formula  case  theory  remark  core-level O 1s binding-energy shift (relative to its element's mean in the defect-free film) [eV]
amorphous InGaZnO4 of low density (4.75 g/cm³)  O atom (neighbours Ga at 1.85 Å (which has 4 O), Ga at 1.88 Å (4 O), In at 2.20 Å (6 O)), defect-free, quenched sample 6  r2SCAN ΔSCF  not checked against measurements; a learned potential made the glass  -0.08